DFT results

Formula	Method	Interface energy [J/m²]
WIr/InAs(100) contact	r²SCAN	1.30
Nb6C5/3C-SiC(110) contact	r²SCAN	2.04
CaAl2 on AlN(000-1)	r²SCAN	1.71
Os on AlP(110)	r²SCAN	1.73
Gd3Si5 on AlSb(001)	r²SCAN	0.50
TiRu/3C-SiC(100) contact	r²SCAN	1.61
AuZn/4H-SiC(0001) contact	r²SCAN	1.58
V2Ga5/AlGaSb2(001) contact	r²SCAN	1.12
Ta2C/α-Ga2O3(0001) contact	r²SCAN	-0.96
ZrIr2/AlP(001) contact	r²SCAN	0.72
ScSi/Ga2AsSb(110) contact	r²SCAN	0.23
CuGa2/β-Ga2O3(001) contact	r²SCAN	0.95
YC2 on InGaP2(001)	r²SCAN	-0.17
TiIr/diamond(111) contact	r²SCAN	2.44
Ti5Si3/Si(111) contact, with Pd segregation	r²SCAN	0.64
BaSi6/Si(100) contact, with Al segregation	r²SCAN	0.26
TiNi/BeTe(001) contact	r²SCAN	0.61
NbSi2/InGaP2(110) contact	r²SCAN	1.29
RuGa/InGaAs2(110) contact	r²SCAN	0.79
Cd/GaSb(100) contact	r²SCAN	0.44
VIr3 on AlGaSb2(001)	r²SCAN	0.37
PdCu3/Ge(110) contact	r²SCAN	0.64
CoSn2/c-BN(001) contact	r²SCAN	4.50
Hf/H-terminated diamond(111) contact	r²SCAN	0.87
VSn2/diamond(100) contact	r²SCAN	4.19
Ga/4H-SiC(000-1) contact	r²SCAN	1.42
Ni2P on ZnO(10-10)	r²SCAN	1.35
CaAg/4H-SiC(0001) contact	r²SCAN	1.52
Ca/N-terminated diamond(110) contact	r²SCAN	3.39
VB2/4H-SiC(0001) contact	r²SCAN	1.36
CrP2 on SiGe(001)	r²SCAN	1.14
IrSi/Ga2AsP(001) contact	r²SCAN	1.53